Relaxed structures from a DFT study of the gas-phase ligand exchange ReF6 + AlI3 → ReF5I + AlFI2

They can include metastable forms and fragments. Learned potentials proposed many of the starting structures.

A free molecule (5 F, 1 I and 1 Re atoms, doublet), relaxed in ωB97X-D3(BJ):
7
pbc="F F F"
Re 0.057 -0.013 -0.018
F -0.219 0.819 -1.646
F -0.463 -1.594 -0.738
F 0.751 1.523 0.648
F 1.788 -0.443 -0.578
F 0.408 -0.861 1.588
I -2.321 0.569 0.744

The reactants' complex (1 Al, 6 F, 3 I and 1 Re atoms, doublet), relaxed in ωB97X-D3(BJ):
11
pbc="F F F"
Re 0.938 0.637 0.926
F 0.969 2.021 -0.21
F 0.007 1.661 2.136
F -0.745 0.153 0.101
F 1.857 -0.384 -0.284
F 0.704 -0.794 1.977
F 2.504 1.104 1.724
Al -1.469 -0.938 -1.375
I -3.863 -0.515 -1.106
I -0.602 -3.124 -0.658
I -0.3 0.178 -3.228

An intermediate (1 Al, 6 F, 3 I and 1 Re atoms, doublet), relaxed in ωB97X-D3(BJ):
11
pbc="F F F"
Re -0.42 0.756 1.027
F -0.049 1.822 -0.432
F -0.801 2.339 1.872
F -2.169 0.604 1.629
F 1.063 -0.405 -0.14
F -0.157 -0.778 2.013
F 1.26 1.116 1.691
Al 0.687 -1.22 -1.643
I 1.292 0.076 -3.607
I -1.773 -0.691 -0.885
I 1.066 -3.619 -1.526
